zinc metatitanate [Cmc21], -1.5% uniaxial strain along [010] / optB86b-vdW / theoretical smallest valence-to-conduction band gap at the same k-point: 2.461 eV; vs lab value: unstrained ZnTiO3 (R-3): band gap 3.1 eV
ordered MgSe0.6Te0.4 [R3m] / HSE06 / theoretical smallest valence-to-conduction band gap at the same k-point: 2.543 eV / directional harmonic mean hole mass ⟨1/mh*⟩⁻¹: 0.538 m0
Al2In5As4P3 [R3m], +2.25% shear strain between [1-100] and [0001] / HSE06 / theoretical smallest valence-to-conduction band gap at the same k-point: 1.055 eV / energy relative to the unstrained structure: 1.272 meV per atom / shear stress: 0.710 GPa
FrAgS (francium silver sulfide) [Cmcm] / PBEsol / theoretical smallest valence-to-conduction band gap at the same k-point: 1.716 eV